Calculated properties

A thin (001)-oriented layer of SrNi₄P₂ (thickness t ≈ 9 Å (ordered-cell indices), Ca substitution at the outermost Sr sites) was studied in GGA-PBEsol, where its calculated band-gap energy equals 0.00 eV.

Within GW (G0W0@r2SCAN), Zn2HgSe3 (P1) is found to have a calculated band-gap energy of 1.05 eV.

The (101) surface plane of BaZnSe₂ (P4₂/m, #84) (film 12.8 angstroms in thickness) was studied in HSE, where its calculated band-gap energy equals 2.92 eV.

Within GGA-PBEsol, AgNbS3 (Cmcm) is found to have a calculated band-gap energy of 0.00 eV.